Y2CoS2O14Te2 in P-1
functional: r2SCAN+U
bulk modulus: 48 GPa

ordered Zr0.25Ti0.75MnFe in P-4m2
functional: DFT (r2SCAN)
bulk modulus: 121 GPa

Co7Si in Fmm2
functional: DFT (r2SCAN)
bulk modulus: 214 GPa

MgS in P-43m
functional: DFT (r2SCAN)
bulk modulus: 29 GPa
experiment: MgS (Fm-3m): bulk modulus = 78.9 GPa

Ba4As2Te in P-4
functional: r2SCAN+rVV10
bulk modulus: 33 GPa

CdBi2O6 in Pnnm
functional: DFT (r2SCAN)
bulk modulus: 126 GPa

Mn5As2Te2 in P-4m2
functional: r2SCAN+rVV10
bulk modulus: 30 GPa

ReWCN in P6_3/mmc
functional: DFT (r2SCAN)
bulk modulus: 402 GPa

W2TiO6 in P-1
functional: r2SCAN+U
bulk modulus: 225 GPa

GaPa2As in Cmcm
functional: DFT (r2SCAN)
bulk modulus: 102 GPa

ZrTiMn4 in P63mc
functional: DFT (r2SCAN)
bulk modulus: 83 GPa

Ga8O5(BO4)(BO3)3 in Cm
functional: r2SCAN+rVV10
bulk modulus: 147 GPa

GaNiMn2 in Fm-3m
functional: DFT (r2SCAN)
bulk modulus: 127 GPa

Al8Pd4Fe3Li in R-3m
functional: DFT (r2SCAN)
bulk modulus: 135 GPa

GaHgMn2 in P4/mmm
functional: DFT (r2SCAN)
bulk modulus: 84 GPa

VCrSiO5 in C2/c
functional: DFT (r2SCAN)
bulk modulus: 203 GPa

Ba2Sr2MnFeTaWO12 in Cc
functional: DFT (r2SCAN)
bulk modulus: 124 GPa

MnReV2 in Fm-3m
functional: DFT (r2SCAN)
bulk modulus: 163 GPa

PdCuO2 in Pmmm
functional: r2SCAN+U
bulk modulus: 172 GPa

BaI2 in Fm-3m
functional: DFT (r2SCAN)
bulk modulus: 21 GPa

AlMn in P4_2/mmc
functional: DFT (r2SCAN)
bulk modulus: 109 GPa

CoSrF6 in R-3
functional: DFT (r2SCAN)
bulk modulus: 53 GPa

NbFeAgLiO5 in C2
functional: DFT (r2SCAN)
bulk modulus: 110 GPa

NbNaTe2 in R-3m
functional: DFT (r2SCAN)
bulk modulus: 36 GPa

VN in P6_3/mmc
functional: DFT (r2SCAN)
bulk modulus: 353 GPa
experiment: VN (B1, Fm-3m): bulk modulus = 268 GPa (film on MgO substrate, may not reflect bulk value)

W4B6O15 in R3
functional: r2SCAN+U
bulk modulus: 60 GPa

Sr8V8O23 in I4/mmm
functional: DFT (r2SCAN)
bulk modulus: 172 GPa

YFeSi in P4/nmm
functional: DFT (r2SCAN)
bulk modulus: 95 GPa

Fe22Ni7O40 in C2
functional: r2SCAN+U
bulk modulus: 190 GPa

Ni4CoAc in P-6m2
functional: DFT-PBEsol
bulk modulus: 143 GPa

LaLuMgAl in F-43m
functional: DFT (r2SCAN)
bulk modulus: 52 GPa

Ir3CoFe4 in Im-3m
functional: DFT (r2SCAN)
bulk modulus: 234 GPa